According to HSE06 on r2SCAN geometries, an O atom (neighbours Ga at 1.81 Å (which has 4 O), Zn at 1.93 Å (5 O), In at 2.20 Å (4 O); 2.78 Å from the defect) at interstitial H (charge -1; as H on metal; nearest metals In at 1.8 Å, In at 2.8 Å, Ga at 3.0 Å, Zn at 3.2 Å and In at 3.3 Å) in amorphous InGaZnO4 with a low mass density of 5.24 g cm⁻³ (remark: such values missed their lab check; a learned potential made the glass; usually not the lowest form at this charge; includes a lasting rearrangement of the glass) has a quadrupole coupling C_Q of ¹⁷O of 4.39 MHz and a field-gradient asymmetry η of 0.77.